Computed values

- Sc3IrO(10-10) [No. 167], film thickness 7.0 Å: r2SCAN+D3(BJ)-ATM (remark: doubtful: it includes the strain energy of another functional's geometry) surface formation energy 1.61 J/m^2
- ordered Ta0.5Nb2.5Se12I [No. 66]: GGA-PBEsol bulk modulus K 22 GPa